Co3Ni2Si10 (space group C2/m), uniaxially strained by +1% along [010]
functional: GGA-PBE
N(E) within ~0.4 eV of E_F: 0.224 states/eV per atom
strain energy per atom: 0.804 meV/atom
σ (uniaxial, tension positive): 2.009 GPa